N<sub>2</sub> adsorbed on Ru(0001) precovered with hexafluoroacetylacetonate at 1.3 per nm², 1.59 nm² cell, hfac: hexafluoroacetylacetonate
functional: rev-vdW-DF2
remark: this method missed its lab check on clean surfaces; the clean surface's cell may differ in width
change in adsorption energy from the clean surface (positive if weaker): -0.05 eV

(CH<sub>3</sub>)<sub>3</sub>CNH<sub>2</sub> on CO/Mo(110) at a precoverage of 10.7 CO/nm², 1.12 nm² cell
functional: rev-vdW-DF2
remark: this method missed its lab check on clean surfaces; it binds differently on the clean surface
change in adsorption energy from the clean surface (positive if weaker): 0.95 eV

HI adsorbate on Ir(111) with a preadsorbed Me-amd density of 2.5 nm⁻², 1.61 nm² cell, Me-amd: N,N'-dimethylacetamidinate
functional: RPBE//rev-vdW-DF2
remark: the same calculation in rev-vdW-DF2 missed its lab check on clean surfaces; an adsorbed state may be short-lived; the clean surface's cell may differ in width; it binds differently on the clean surface
change in adsorption energy from the clean surface (positive if weaker): 0.10 eV